Computed values

crystal	space group	case	theory	remark	result
Al5GaSb6	Cm	-	DFT (r2SCAN)	-	calculated VBM–CBM gap 1.22 eV
PbSnSTe	R3m	-	r2SCAN+rVV10	doubtful: the gap is so narrow that the bands may be inverted	harmonic mean of the directional hole effective masses 0.081 m₀
In3Al3P2As4	C222	-	DFT (r2SCAN)	-	harmonic mean of the directional hole effective masses 0.192 m₀
MnBi2Se2Te2	R3m	-	MACE-MPA-0+D3(BJ) (machine-learned potential)	-	modulus of rigidity (Hill average) 18.48 GPa; Hill Young's modulus E_H 48.28 GPa; C11 68.99 GPa; C12 27.13 GPa; C13 30.06 GPa; C33 61.12 GPa
Sc3Al2N5(100)	C2/m	17.6 Å film	DFT-PBEsol	-	specific surface energy 3.10 J m⁻²
Ge2SiN4	Cc	neutral Ge-site vacancy (VGe) (site 2 of 2), 28-atom cell	DFT (LDA)	-	calculated widest gap in the density of states around E_F 1.678 eV; calculated HOMO-LUMO gap 0.000 eV
InGa2SbBi2	P3m1	neutral Bi-site vacancy (VBi) (next to 3 Ga and 1 In), 24-atom cell	DFT-PBEsol	-	average DOS within approximately ±0.4 eV of the Fermi level 0.246 states/eV per atom
Sc2O3	P-3m1	(0001) surface, 5.5 Å film	DFT-PBE	doubtful: it includes the strain energy of another functional's geometry	specific surface energy 0.31 J m⁻²
ScGaN2	P3m1	(11-20) surface, 10.1 Å film	PET-OMat-S (machine-learned potential)	-	specific surface energy 1.27 J m⁻²
Ga5P3As2(11-20)	R3m	7.8 Å film	revTPSS	doubtful: it includes the strain energy of another functional's geometry	specific surface energy 0.66 J m⁻²
RbMo3Te3	P6_3/m	-	DFT-PBE	doubtful: it includes the strain energy of another functional's geometry	ΔH_f -0.48 eV atom⁻¹
ZrSe3	P2_1/m	free-standing 2D crystal, 1 layer	DFT (LDA)	doubtful: it includes the strain energy of another functional's geometry	ΔH_f -1.06 eV atom⁻¹
Cd4SSe3	Cm	-	SevenNet-l3i5 (machine-learned potential)	-	ΔH_f -0.63 eV atom⁻¹
Ba2SnTiO6	Amm2	-	PBE0	-	calculated widest gap in the density of states around E_F 4.654 eV; calculated HOMO-LUMO gap 4.654 eV
MgRuO3	R3c	-	DFT (r2SCAN)	-	cell volume per atom 10.3 A^3/atom
W2Mo2S7Se	Cm	P substituting for S (site 4 of 7), 1 in 14	PET-OMat-S+D3(BJ) (machine-learned potential)	-	substitution energy E_sub 1.49 eV